1. HfNi2Si2 (I4/mmm, #139), at 15 GPa: HSEsol (remark: without LO-TO splitting) maximum zone-center phonon frequency (no LO-TO splitting) 577 cm⁻¹
2. Fe2GeIn (Fm-3m, #225): mBEEF (remark: not the ground state) electronic density of states near the Fermi level (within about 0.2 eV) 0.951 states/eV per atom, mean Fermi velocity ⟨vF⟩ 2.917 10⁵ m/s, DOS spin polarization near EF -75.82 %, highest spin moment of any atom 2.389 μ_B